Compound  Space group  Method  Result  lab value
Ba<sub>8</sub>As<sub>5</sub>H  I-4, #82  HSE  calculated lowest direct bandgap 1.85 eV; calculated band gap with SOC 1.76 eV  -
Ba<sub>3</sub>LaBiS<sub>6</sub>  R-3c, #167  HSE  calculated lowest direct bandgap 2.80 eV; calculated band gap with SOC 2.56 eV; calculated minimum direct band gap with spin-orbit coupling 2.56 eV  -
RbCoHfS<sub>3</sub>  P2<sub>1</sub>/m, #11  HSE  calculated lowest direct bandgap 1.35 eV; calculated band gap with SOC 1.23 eV  -
CdAl<sub>4</sub>O<sub>7</sub>  C2/c, #15  GW (G₀W₀@r2SCAN)  calculated lowest direct bandgap 6.15 eV; QP renormalization factor Z<sub>VBM</sub> 0.79; QP weight at the CBM 0.86; calculated band gap with SOC 6.13 eV; calculated minimum direct band gap with spin-orbit coupling 6.15 eV  -
KGe<sub>3</sub>As<sub>3</sub>  Pnma, #62  HSE  calculated lowest direct bandgap 1.30 eV; calculated band gap with SOC 1.16 eV  -
CaMg3Br8  R-3m  HSE  calculated lowest direct bandgap 5.37 eV; calculated band gap with SOC 5.23 eV; calculated minimum direct band gap with spin-orbit coupling 5.23 eV  -
ordered K<sub>2</sub>Cd<sub>0.5</sub>Zn<sub>0.5</sub>Ge  C2/m, #12  r²SCAN  calculated lowest direct bandgap 0.66 eV  -
C<sub>19</sub>H<sub>14</sub>N<sub>2</sub>O<sub>4</sub>  P-1, #2  HSE  calculated lowest direct bandgap 2.23 eV; calculated band gap with SOC 2.16 eV  -
In<sub>2</sub>PaCl<sub>6</sub>  P2<sub>1</sub>/c, #14  HSE  calculated lowest direct bandgap 3.29 eV  -
Cs2Pt3Se4  Fmmm  GW (G₀W₀@r2SCAN)  calculated lowest direct bandgap 2.40 eV; QP renormalization factor Z<sub>VBM</sub> 0.76; QP weight at the CBM 0.78; calculated band gap with SOC 2.27 eV; calculated minimum direct band gap with spin-orbit coupling 2.37 eV  -
Eu(ClO4)3  P63/m  HSE  calculated lowest direct bandgap 2.09 eV  -
C<sub>26</sub>H<sub>32</sub>N<sub>4</sub>O<sub>8</sub>Zn  P-1, #2  HSE  calculated lowest direct bandgap 3.41 eV; calculated band gap with SOC 3.35 eV  -
TlNi<sub>3</sub>O<sub>6</sub>  C2/m, #12  r2SCAN+U  calculated lowest direct bandgap 0.48 eV; calculated band gap with SOC 0.38 eV  -
Zr<sub>3</sub>SBr<sub>7</sub>  P3m1, #156  HSE  calculated lowest direct bandgap 1.48 eV  -
CaIn2Te4  I-4  HSE  calculated lowest direct bandgap 2.30 eV; calculated band gap with SOC 1.95 eV; calculated minimum direct band gap with spin-orbit coupling 2.03 eV  -
BaLuCuS<sub>3</sub>  Cmcm, #63  HSE  calculated lowest direct bandgap 2.32 eV; calculated band gap with SOC 2.07 eV  -
C16H21BrO  P21  HSE  calculated lowest direct bandgap 4.62 eV; calculated band gap with SOC 4.59 eV  -
Na<sub>6</sub>SnI<sub>8</sub>  Fm-3m, #225  HSE  calculated lowest direct bandgap 3.58 eV; calculated band gap with SOC 3.26 eV; calculated minimum direct band gap with spin-orbit coupling 3.46 eV  -
Ra<sub>2</sub>GdCu<sub>2</sub>CoO<sub>7</sub>  Pmmm, #47  HSE  calculated lowest direct bandgap 1.67 eV  -
C<sub>13</sub>H<sub>14</sub>Br<sub>2</sub>  P-1, #2  HSE  calculated lowest direct bandgap 5.28 eV; calculated band gap with SOC 5.28 eV  -
As<sub>2</sub>TeSe<sub>2</sub>  R-3m, #166  HSE  calculated lowest direct bandgap 0.59 eV; calculated band gap with SOC 0.53 eV; calculated minimum direct band gap with spin-orbit coupling 0.53 eV  As2TeSe2 (amorphous): optical gap 1.0 eV (298 K, glass; edge at 15% transmission, 0.178 cm thick (absorption about 8 cm-1), optical transmission)
K<sub>2</sub>AuPuO<sub>6</sub>  I4/mmm, #139  r²SCAN  calculated lowest direct bandgap 1.02 eV; calculated band gap with SOC 0.78 eV  -
GdNiB5O10  P21/c  HSE  calculated lowest direct bandgap 5.38 eV  -
ordered Hg<sub>0.25</sub>Cd<sub>0.75</sub>O  Pmn2<sub>1</sub>, #31  HSE  calculated lowest direct bandgap 0.60 eV; calculated band gap with SOC 0.55 eV; calculated minimum direct band gap with spin-orbit coupling 0.55 eV  -